{"formula": "4-cation-layer unsupported (001) slab of anatase TiO2 (space group I41/amd)", "case": "zero adsorbate coverage", "xc": "LDA on r2SCAN+rVV10 geometries", "remark": "not checked against measurements; these methods wrongly put other TiO2 phases below rutile", "relative energy with respect to the bulk rutile phase (P42/mnm) [meV per cation]": 556.5, "energy of the parent bulk crystal relative to bulk rutile (P42/mnm) [meV per cation]": -35.8}